Simulation summary

* β-Si3N4, H_i–V_N complex, charge +1, spin 1/2, on the N site with 3 Si at a mean 1.73 Å, about Cs symmetry, nucleus: N with 3 Si at 1.69 to 1.74 Å, 3.16 Å from the atom with the most spin: DD-PBE0 on HSE06 geometries (remark: this charge is never the stable one) ¹⁴N isotropic hyperfine coupling constant 25.4 MHz, ¹⁴N dipolar HFCC A_dip (A∥ = A_iso + 2A_dip) 4.05 MHz, quadrupolar coupling constant CQ for nitrogen-14 -2.09 MHz, site spin magnetisation (Voronoi-cell integration) 0.082 electrons
* wurtzite GaN (P63mc), Li on Ga's site, charge +1, spin 3/2, about Cs symmetry, nucleus: N with 3 Ga at 1.95 Å and 1 Li at 2.20 Å, with the most spin, mean of 3 alike: DD-PBE0 on HSE06 geometries (remark: a lower, rearranged state exists; the ground state is unsure) ¹⁴N isotropic hyperfine coupling constant 6.82 MHz, ¹⁴N dipolar HFCC A_dip (A∥ = A_iso + 2A_dip) 10.0 MHz, quadrupolar coupling constant CQ for nitrogen-14 3.42 MHz, site spin magnetisation (Voronoi-cell integration) 0.656 electrons